## amorphous indium zinc oxide (2:1 In:Zn) with one O replaced by N, O site originally coordinated by four In atoms at 2.10, 2.18, 2.26 and 2.26 Å
DD-PBE0 results
remark: a learned potential made the glass; not checked against measurements, and a related check on crystals missed; a single hole may be bound too weakly; one site in one model
effective correlation energy U: -0.65 eV

## oxygen vacancy near the a-Al2O3/a-InGa3Zn2O8 interface, z = 5.0 Å into a-InGa3Zn2O8 (z = 0 at interface 2), bonding neighbors: 2 Ga, 2 Zn
HISS results
remark: one site in one model; not converged with the cell's size; a lower structure may be missing; the same calculation in HSE06 missed its lab check
effective correlation energy U (charge +1): -1.42 eV

## molecular O2 at an interstitial site in a-In-Ga-O (In:Ga atomic ratio 1:1), site bordering a void, geometry at charge 0: spin-triplet O2, both O atoms without metal bonds
HSE06 (relaxed in HSE06) results
remark: a learned potential made the glass; not checked against measurements, and a related check on crystals missed; one site in one model
effective correlation energy U: 0.23 eV

## V_Ge near the interface of a pseudomorphic Si0.5Ge0.5 epilayer on Si(001), 7.8 Å from interface 1 on the Si0.5Ge0.5 side, at a site with 2 Ge and 2 Si nearest neighbours
HISS results
remark: one site in one model; a nearby site is lower; a lower state of another sort isn't counted; the same calculation in HSE06 missed its lab check
effective correlation energy U (charge -1): 0.22 eV

## interstitial O2 in a-Ga2O3, site bordering a void, geometry at charge 0: spin-triplet O2, both O atoms without metal bonds
DFT (r2SCAN) results
remark: a learned potential made the glass; not checked against measurements, and a related check on crystals missed; one site in one model
effective correlation energy U: -0.07 eV

## amorphous indium zinc oxide (5:1 In:Zn) with one O replaced by N, O site with d(O–Zn) = 2.07 Å and d(O–In) = 2.16, 2.19, 2.33 Å in the defect-free cell
DFT (r2SCAN) results
remark: a learned potential made the glass; not checked against measurements, and a related check on crystals missed; a single hole may be bound too weakly; one site in one model; includes a lasting rearrangement of the glass
effective correlation energy U: -0.52 eV

## peroxide defect formed by hole self-trapping (charge state +2) in amorphous In-Ga-Zn-O (In:Ga:Zn = 3:2:1), on atoms within a few Å of an O site at the top of the valence band, originally bonded to Ga at 1.96 Å, Zn at 1.97 Å, Zn at 2.04 Å, In at 2.32 Å
DD-PBE0 results
remark: a learned potential made the glass; not checked against measurements, and a related check on crystals missed; a single hole may be bound too weakly; one site in one model
effective correlation energy U: -0.51 eV

## peroxide defect formed by hole self-trapping (charge state +2) in amorphous In-Ga-Zn-O (In:Ga:Zn = 5:1:3), localized within a few Å of an O site at the valence band maximum, originally coordinated by one Zn (2.00 Å) and two In (2.09, 2.14 Å)
DFT (r2SCAN) results
remark: a learned potential made the glass; not checked against measurements, and a related check on crystals missed; a single hole may be bound too weakly; one site in one model; the holes would rather be in the valence band
effective correlation energy U: -0.25 eV

## interface-adjacent O vacancy for o-Hf0.5Zr0.5O2(100) on a-SiO2, 3.0 Å into the orthorhombic Hf0.5Zr0.5O2 layer from interface 1, coordinated by 2 Hf plus 2 Zr
HISS results
remark: one site in one model; a nearby site is lower; a lower state of another sort isn't counted; the same calculation in HSE06 missed its lab check
effective correlation energy U (charge +1): 0.09 eV

## an interstitial O2 molecule in amorphous In-Ga-Zn oxide (In:Ga:Zn = 1:3:2), at a site beside a void where it rests at charge 0 as a triplet O2 molecule, with O bonded to In at 2.39 Å, and O bonded to Zn at 2.41 Å
hybrid DFT (HSE06) results
remark: a learned potential made the glass; not checked against measurements, and a related check on crystals missed; one site in one model
effective correlation energy U: 0.40 eV

## P_In defect near the interface between Al2O3 and In-terminated InP(001), 0.9 Å into the InP from interface 1, the upper cation-terminated (001) face of InP against Al2O3, at a site bonded to 3 O + 2 P
hybrid DFT (HSE06) results
remark: one site in one model; a charge may be bound only by the small cell; this method missed its lab check
effective correlation energy U (charge -1): 0.42 eV

## interstitial H near the interface of amorphous HfO2 on amorphous SiO2, 0.5 Å into the amorphous SiO2 from interface 2, bonded to 1 O at charge +1, bonded to 1 Si at charge -1
hybrid DFT (HSE06) results
remark: one site in one model; the H stays a proton, with its electrons on the stack's own atoms; this method missed its lab check
effective correlation energy U (charge 0): -3.04 eV

## N_O defect in a-In-Ga-Zn-O with a cation ratio of In:Ga:Zn = 1:2:1, on a threefold-coordinated O site with Ga neighbors at 1.88, 1.93 and 1.98 Å in the pristine host
DFT (r2SCAN) results
remark: a learned potential made the glass; not checked against measurements, and a related check on crystals missed; a single hole may be bound too weakly; one site in one model; includes a lasting rearrangement of the glass
effective correlation energy U: -0.39 eV

## N vacancy close to the Si(001)/Si3N4 interface, site in the amorphous Si3N4 film, 3.2 Å off interface 1, CN = 3 (Si)
TASK results
remark: one site in one model; the defect moves or rebonds away from this site; the same calculation in HSE06 missed its lab check
effective correlation energy U (charge 0): -0.33 eV

## N occupying the oxygen site in a-InGaZnO4, at an O site originally bonded to Ga at 1.88 Å, Zn at 2.06 Å, Ga at 2.15 Å, In at 2.18 Å
DFT (r2SCAN) results
remark: a learned potential made the glass; not checked against measurements, and a related check on crystals missed; a single hole may be bound too weakly; one site in one model; may include the glass's own relaxation; includes a lasting rearrangement of the glass
effective correlation energy U: 0.33 eV

## an O vacancy near the interface of HfSiO4 on Si(001), 0.4 Å into the amorphous HfSiO4 from interface 1, the upper (001) face of Si against HfSiO4, at a site bonded to 1 Hf + 1 Si
HISS results
remark: one site in one model; a lower structure may be missing; the same calculation in HSE06 missed its lab check
effective correlation energy U (charge +1): 0.05 eV

## interstitial O2 molecule in 1:4:1 amorphous In-Ga-Zn oxide (ratio In:Ga:Zn), site adjoining a void, optimized at q = 0 to O2 of spin multiplicity 3, one O with a 2.44 Å bond to Zn, the other with no M–O bond
DFT (r2SCAN) results
remark: a learned potential made the glass; not checked against measurements, and a related check on crystals missed; one site in one model
effective correlation energy U: -0.45 eV

## N vacancy close to the Si(001)/Si4O5N2 interface, site in the amorphous Si4O5N2 film, 4.1 Å off interface 1, CN = 3 (Si)
TASK results
remark: one site in one model; the defect moves or rebonds away from this site; includes a wider rearrangement of the stack; the same calculation in HSE06 missed its lab check
effective correlation energy U (charge 0): 0.81 eV

## Ga vacancy near the interface of Al2O3 on GaN(0001), 1.6 Å into GaN from interface 2, N-face GaN (000-1) / Al2O3, 4-fold N coordination
TASK results
remark: one site in one model; the same calculation in HSE06 missed its lab check
effective correlation energy U (charge -1): 0.60 eV

## Si(111)/SiO2 interface, Si dangling bond (backed by three Si, a centre of the Pb family) near the interface, distance from interface 2 into the Si: 0.9 Å
TASK results
remark: one site in one model; the same calculation in HSE06 failed its lab check
effective correlation energy U (charge 0): 0.95 eV

## near-interface oxygen vacancy at Al2O3/4H-SiC(0001), 2.2 Å inside the a-Al2O3 layer, measured from interface 2 with the C-face (000-1) of 4H-SiC, site bonded to 3 Al atoms
hybrid DFT (HSE06) results
remark: one site in one model; includes a wider rearrangement of the stack; not converged with the cell's size; a lower structure may be missing; this method missed its lab check
effective correlation energy U (charge +1): -0.01 eV

## peroxide defect formed by hole self-trapping (charge state +2) in amorphous In-Ga-Zn-O (In:Ga:Zn = 1:1:2), localized within a few Å of an O site at the valence band maximum, originally coordinated by one Ga (1.84 Å) and two Zn (1.91, 1.97 Å)
hybrid DFT (HSE06) results
remark: a learned potential made the glass; not checked against measurements, and a related check on crystals missed; a single hole may be bound too weakly; one site in one model
effective correlation energy U: -0.71 eV

## a Si vacancy near the interface of SiO2 on the polar faces of 4H-SiC, 0.7 Å into the 4H-SiC from interface 1, the Si face, (0001), of 4H-SiC against SiO2, at a site bonded to 3 C + 1 O
HISS results
remark: one site in one model; not converged with the cell's size; the same calculation in HSE06 missed its lab check
effective correlation energy U (charge -3): 0.74 eV

## molecular O2 at an interstitial site in a-In-Zn-O (In:Zn atomic ratio 1:3), adjacent to a void, where the charge 0 state is a triplet O2 molecule with one O bound to Zn (2.47 Å) and one bound to no metal
hybrid DFT (HSE06) results
remark: a learned potential made the glass; not checked against measurements, and a related check on crystals missed; one site in one model; includes a lasting rearrangement of the glass
effective correlation energy U: 0.30 eV

## N_O defect in a-In-Ga-Zn-O with a cation ratio of In:Ga:Zn = 2:1:2, O site originally coordinated by Ga (1.80 Å), Zn (1.96 Å) and In (2.10 Å)
HSE06 (relaxed in HSE06) results
remark: a learned potential made the glass; not checked against measurements, and a related check on crystals missed; one site in one model
effective correlation energy U: 0.67 eV

## amorphous gallium zinc oxide (1:5 Ga:Zn) with one O replaced by N, O site originally coordinated by four Zn atoms at 1.89, 1.94, 1.96 and 2.19 Å
hybrid DFT (HSE06) results
remark: a learned potential made the glass; not checked against measurements, and a related check on crystals missed; a single hole may be bound too weakly; one site in one model
effective correlation energy U: -0.01 eV

## self-trapped holes (a peroxide at charge +2) in amorphous In-Ga-Zn oxide (In:Ga:Zn = 1:3:6), on atoms within a few Å of an O site at the top of the valence band, originally bonded to Ga at 1.86 Å, Zn at 1.92 Å, In at 2.11 Å
DFT (r2SCAN) results
remark: a learned potential made the glass; not checked against measurements, and a related check on crystals missed; a single hole may be bound too weakly; one site in one model; a lower form of another sort isn't counted; the holes would rather be in the valence band
effective correlation energy U: 0.10 eV

## N vacancy near the interface of SiO2 on Si3N4, site in the amorphous Si3N4 film, 3.6 Å off interface 2, CN = 3 (Si)
HISS results
remark: one site in one model; the same calculation in HSE06 missed its lab check
effective correlation energy U (charge -1): 0.81 eV

## peroxide defect formed by hole self-trapping (charge state +2) in amorphous In-Ga-Zn-O (In:Ga:Zn = 2:3:1), in a few-Å radius around an O site at the VB edge, original nearest neighbors Ga 1.90 Å, Zn 1.96 Å, In 2.09 Å
HISS results
remark: a learned potential made the glass; not checked against measurements, and a related check on crystals missed; a single hole may be bound too weakly; one site in one model
effective correlation energy U: -0.43 eV

## interstitial O2 molecule in 4:2:3 amorphous In-Ga-Zn oxide (ratio In:Ga:Zn), mean over sites next to voids
DD-PBE0 results
remark: a learned potential made the glass; not checked against measurements, and a related check on crystals missed
effective correlation energy U: 0.53 eV

## interstitial H near the interface of Al2O3 on As-terminated In0.5Ga0.5As(001), defect 1.6 Å deep in In0.5Ga0.5As from its bottom As-terminated (001) face (interface 2, with Al2O3), +1 state bonded to 1 As, -1 state to 1 As
HISS results
remark: one site in one model; its depth differs with its charge; the same calculation in HSE06 missed its lab check
effective correlation energy U (charge 0): -0.12 eV

## amorphous indium gallium oxide (In:Ga = 1:2) with self-trapped holes forming a peroxide defect of charge +2, localized within a few Å of an O site at the valence band maximum, originally coordinated by three In at 2.02, 2.08 and 2.12 Å
HISS results
remark: a learned potential made the glass; not checked against measurements, and a related check on crystals missed; a single hole may be bound too weakly; one site in one model
effective correlation energy U: -1.20 eV